With LAK on r²SCAN geometries, we obtain for an O atom (bonded to 2 In, 1 Ga and 1 Zn; 3.35 Å from the defect) at an O vacancy holding one H (charge +1; as H on metal; the missing O was bonded to 3 In and 1 Ga; nearest metals In at 2.2 Å, Ga at 2.3 Å, In at 2.3 Å, In at 2.7 Å and Ga at 3.6 Å) in amorphous InGaZnO4 (remark: such values missed their lab check; a learned potential made the glass) a ¹⁷O quadrupolar coupling constant C_Q of -2.06 MHz.